* MoNi$_{3}$ (P6$_{3}$/mmc), (10$\bar{1}$0) facet, 4.3 Å film: DFT-r2SCAN specific surface energy 2.43 J/m2
* Ge$_{3}$C$_{2}$ (Imm2), (110) facet, 8.1 Å film: DFT-r2SCAN specific surface energy 1.79 J/m2
* Ca$_{3}$Ga$_{4}$Al$_{2}$ (C2/m), (010) facet, 6.6 Å film: DFT-r2SCAN specific surface energy 1.04 J/m2
* K5AuI4 (I4/mmm), (110) surface, 13.9 Å film: SevenNet-l3i5+D3(BJ) (machine-learned potential) specific surface energy 0.16 J/m2
* AuCoS$_{2}$ (P6$_{3}$/mmc), (11$\bar{2}$0) facet, 6.6 Å film: r2SCAN+rVV10 (remark: doubtful: it includes the strain energy of another functional's geometry) specific surface energy 1.08 J/m2
* La4AsTe3 (R-3m), (10-10) surface, 6.4 Å film: SG4 (remark: doubtful: it includes the strain energy of another functional's geometry) specific surface energy 1.02 J/m2
* AmCl$_{3}$ (P6$_{3}$/m), (0001) facet, 8.2 Å film: LDA+U (remark: doubtful: it includes the strain energy of another functional's geometry) specific surface energy 0.35 J/m2
* PdTl2 (I4/mcm), (101) surface, 10.9 Å film: DFT-HSE06 (remark: doubtful: it includes the strain energy of another functional's geometry) specific surface energy 0.50 J/m2
* Y$_{2}$ScRh$_{3}$ (Cmmm), (010) facet, 14.1 Å film: HISS (remark: doubtful: it includes the strain energy of another functional's geometry) specific surface energy 1.32 J/m2
* Sr$_{2}$CN$_{2}$F$_{2}$ (P$\bar{3}$m1), (10$\bar{1}$1) facet, 9.6 Å film: DFT-PBEsol specific surface energy 0.36 J/m2
* CsVO$_{3}$ (Pbcm), (010) facet, 12.1 Å film: PET-OMat-S+D3(BJ) (machine-learned potential) specific surface energy 0.25 J/m2
* ScWN$_{3}$ (P2$_{1}$/m), (001) facet, 7.5 Å film: MS2 (remark: doubtful: it includes the strain energy of another functional's geometry) specific surface energy 1.07 J/m2
* Rb$_{2}$TiF$_{5}$ (Immm), (010) facet, 9.5 Å film: MACE-MPA-0 (machine-learned potential) specific surface energy 0.42 J/m2
* ZrNbAlC (P-6m2), (11-20) surface, 7.9 Å film: DFT-HSE06 (remark: doubtful: it includes the strain energy of another functional's geometry) specific surface energy 2.41 J/m2
* Ca$_{6}$AgGa$_{5}$ (Cmmm), (010) facet, 15.3 Å film: BEEF-vdW (remark: doubtful: it includes the strain energy of another functional's geometry) specific surface energy 0.70 J/m2
* W$_{6}$Ag (R$\bar{3}$), (10$\bar{1}$0) facet, 6.9 Å film: HISS (remark: doubtful: it includes the strain energy of another functional's geometry) specific surface energy 3.10 J/m2
* SrNiO$_{3}$ (P6$_{3}$mc), (10$\bar{1}$0) facet, 4.6 Å film: PET-OMAD-S+D3(BJ) (machine-learned potential) specific surface energy 0.98 J/m2
* BaPdIn (P-62m), (10-10) surface, 13.4 Å film: HISS (remark: doubtful: it includes the strain energy of another functional's geometry) specific surface energy 0.54 J/m2
* Sc$_{3}$Ir$_{2}$Zn (P4/mmm), (101) facet, 12.1 Å film: DFT (LDA) (remark: doubtful: it includes the strain energy of another functional's geometry) specific surface energy 2.33 J/m2
* In$_{4}$GaP$_{4}$As (Imm2), (100) facet, 6.2 Å film: DFT (LDA) (remark: doubtful: it includes the strain energy of another functional's geometry) specific surface energy 0.82 J/m2
* Cd$_{3}$Zn$_{2}$Te$_{5}$ (I$\bar{4}$m2), (100) facet, 4.5 Å film: r2SCAN+D3(BJ)-ATM (remark: doubtful: it includes the strain energy of another functional's geometry) specific surface energy 0.32 J/m2
* Sc4InSnC2 (P-6m2), (11-20) surface, 6.6 Å film: DFT-HSE06 (remark: doubtful: it includes the strain energy of another functional's geometry) specific surface energy 1.49 J/m2
* LiNbFeSn (F$\bar{4}$3m), (110) facet, 4.3 Å film: r2SCAN+rVV10 (remark: doubtful: it includes the strain energy of another functional's geometry) specific surface energy 1.56 J/m2
* Ta2NbWC4 (P4mm), (110) surface, 11.1 Å film: DFT-PBEsol specific surface energy 1.65 J/m2
* Cs$_{2}$PbCl$_{6}$ (P$\bar{3}$m1), (10$\bar{1}$0) facet, 12.6 Å film: DFT-r2SCAN specific surface energy 0.12 J/m2
* Y$_{2}$NBi (P4/nmm), (100) facet, 11.3 Å film: DFT-r2SCAN specific surface energy 1.11 J/m2
* Ta5Mo4 (I4/mmm), (100) surface, 9.6 Å film: PET-MAD-S 1.6 (machine-learned potential) specific surface energy 3.46 J/m2
* ZrVAg (P4/nmm), (110) facet, 8.6 Å film: r2SCAN+SOC (remark: doubtful: it includes the strain energy of another functional's geometry) specific surface energy 1.74 J/m2
* Ta$_{5}$WMo$_{4}$ (P4/mmm), (110) facet, 6.8 Å film: DFT-r2SCAN specific surface energy 3.04 J/m2
* TaMo (P4/nmm), (100) surface, 6.4 Å film: DFT-HSE06 (remark: doubtful: it includes the strain energy of another functional's geometry) specific surface energy 3.58 J/m2
* TaCu2Al (P4mm), (110) surface, 8.0 Å film: DFT-r2SCAN specific surface energy 2.08 J/m2
* Pt$_{7}$Cu$_{4}$ (P$\bar{1}$), (010) facet, 4.6 Å film: MEAM (force field) specific surface energy 1.86 J/m2